(100) La1 S3 Y1 surface (P2₁/m), slab thickness = 15.6 Å | HISS (remark: doubtful: it includes the strain energy of another functional's geometry) | surface energy γ: 0.59 J/m^2
Al4 Au1 Ba2 Ga3 (P4̄m2), Sr-for-Ba substitution (SrBa), on 1 of 8 sublattice sites | r2SCAN+rVV10+SOC | density of states within about 0.4 eV of the Fermi energy: 0.317 states/eV per atom
Br2 Cl4 Rb2 Zr1 (I4/m), In-for-Zr substitution (InZr), on 1 of 4 sublattice sites | DFT (LDA) (remark: doubtful) | total spin moment per cell: 0.429 Bohr magnetons | maximum local spin moment: 0.073 Bohr magnetons
Cr1 V3 (P4/mmm), Ti-for-vanadium substitution (Ti_V) (14-fold site), on 1 of 24 sublattice sites | DFT-r2SCAN | lattice constant a: 2.934 angstrom | lattice parameter c: 5.956 angstrom | ⟨dNN⟩ (dopant site, 14-fold coordination): 2.750 angstrom | atomic volume change ΔΩ/Ω0: 0.804 %
AgInTe2 (I-42d), S substituting for Te, 1 in 16 | MACE-MPA-0 (machine-learned potential) | substitutional energy: -0.06 eV
Ca3 N1 Tl1 (Pm3̄m) | BEEF-vdW | density of states within about 0.4 eV of the Fermi energy: 0.679 states/eV per atom
C1 In2 O1 Y6 (Fm3̄m), N-for-O substitution (NO), on 1 of 4 sublattice sites | DFT-r2SCAN | lattice constant a: 9.694 angstrom | ⟨dNN⟩ (dopant site, 6-fold coordination): 2.412 angstrom | atomic volume change ΔΩ/Ω0: 0.376 %
Cl4 W1 (C2/m), neutral native Cl interstitial (Clᵢ), periodic cell with 40 atoms | r2SCAN+rVV10 | total spin moment per cell: 1 Bohr magnetons | maximum local spin moment: 0.276 Bohr magnetons
Y2TeSe2 (C2/m) | DFT (LDA) | formation energy from the elements: -1.81 eV per atom
(100) Cs1 H1 O1 surface (Pnma), slab thickness = 8.8 Å | DFT-r2SCAN | computed VBM–CBM gap: 3.34 eV
Pt1 Se1 Sn1 (Pca2₁) | mBEEF | computed lowest direct bandgap: 0.536 eV
CdBiS2Cl (C2/m), (010) surface, 7.9 Å film | DFT-HSE06 | electron affinity: 3.83 eV
Ir1 La1 P1 Si1 (P4/nmm), neutral P-site vacancy (VP), 32-atom simulation cell, with respect to the elemental phases | DFT-r2SCAN | formation enthalpy: 1.96 eV
Ge1 La3 Se2 (Immm), neutral native La interstitial (Laᵢ), periodic cell with 30 atoms | DFT-r2SCAN | density of states within about 0.4 eV of the Fermi energy: 0.457 states/eV per atom
(111) N1 Sc6 Sn2 surface (Fm3̄m), slab thickness = 20.5 Å | HSE12 | density of states within about 0.2 eV of the Fermi energy: 0.747 states/eV per atom
(112̄0) C2 N2 Ta1 Ti3 surface (R3̄m), slab thickness = 4.6 Å | DFT-PBEsol | computed VBM–CBM gap: 0.00 eV
C3 Ta2 Ti1 V3 (P3m1), W-for-vanadium substitution (W_V) (site 1 of 3), on 1 of 12 sublattice sites | DFT-r2SCAN | density of states within about 0.4 eV of the Fermi energy: 0.530 states/eV per atom
(010) Ca1 Se3 Sn2 surface (C2/m), slab thickness = 19.0 Å | DFT-r2SCAN | surface energy γ: 0.45 J/m^2
Mo10 Nb1 Ta1 (C2/m) | DFT-r2SCAN | density of states within about 0.4 eV of the Fermi energy: 0.520 states/eV per atom | Voigt–Reuss–Hill shear modulus: 118.8 GPa | E_VRH: 309.4 GPa | ΔH_mix relative to TaMo₅ (P3̄m1) and NbMo₅ (P3̄m1): -0.032 meV per atom | Hill-averaged Poisson ratio: 0.302 | longitudinal wave velocity of the polycrystalline aggregate: 6.257 km/s
Cl1 Sb1 Se1 (R3̄m), 2D sheet, 5-layer slab | PBEsol+D3(BJ) | mh* (harmonic average over directions): 5.478 m₀
(112̄0) As1 N1 V2 surface (P6₃/mmc), slab thickness = 4.6 Å | DFT-PBEsol | density of states within about 0.2 eV of the Fermi energy: 0.830 states/eV per atom
SrNiCu2Ga4 (R-3m), (10-10) surface, 4.7 Å film | AM05 | computed VBM–CBM gap: 0.00 eV
Cs1 La2 O4 Rb1 (P6̄m2), Hf-for-La substitution (HfLa), on 1 of 8 sublattice sites | DFT-r2SCAN | substitutional energy: 1.29 eV
Ba1 Po2 Sr1 (P4/mmm) | PET-MAD-S 1.6 (machine-learned potential) | Voigt–Reuss–Hill shear modulus: 17.48 GPa | E_VRH: 44.25 GPa | ΔH_mix relative to BaPo (Fm3̄m) and SrPo (Fm3̄m): 25.58 meV per atom | Hill-averaged Poisson ratio: 0.266 | longitudinal wave velocity of the polycrystalline aggregate: 2.967 km/s | transverse sound velocity vt of the polycrystalline aggregate: 1.675 km/s
Cs2 P2 Ti1 (Ibam), neutral Cs-site vacancy (VCs), periodic cell with 30 atoms | DFT-HSE06 | computed widest band gap in the vicinity of the Fermi level: 1.028 eV | computed energy of the lowest unoccupied state relative to the highest occupied state: 0.000 eV
C1 In1 La3 (Pm3̄m) | LAK | density of states within about 0.4 eV of the Fermi energy: 0.589 states/eV per atom
AgCu19 (P-1), neutral Cu vacancy (site 3 of 10), 40-atom cell | HSE12s | density of states within about 0.4 eV of the Fermi energy: 0.219 states/eV per atom
(110) Ag1 La1 Zn2 surface (Fm3̄m), slab thickness = 7.2 Å | r2SCAN+SOC | E_vac − EF: 3.30 eV
Sn3Si13 (Cm), Co substituting for Si (site 5 of 13), 1 in 26 | MS-PBEl | computed energy of the lowest unoccupied state relative to the highest occupied state: 0.000 eV
Be2 Cl3 I1 (Cm), neutral I antisite on the Cl site (ICl) (site 2 of 3), periodic cell with 36 atoms | DFT (LDA) | computed widest band gap in the vicinity of the Fermi level: 5.112 eV | computed energy of the lowest unoccupied state relative to the highest occupied state: 5.112 eV
Al5 As5 In1 P1 (P3m1) | HISS | computed widest band gap in the vicinity of the Fermi level: 1.990 eV | computed energy of the lowest unoccupied state relative to the highest occupied state: 1.990 eV
Co4Pt3 (I4/mmm) | DFT-r2SCAN | formation energy from the elements: -0.08 eV per atom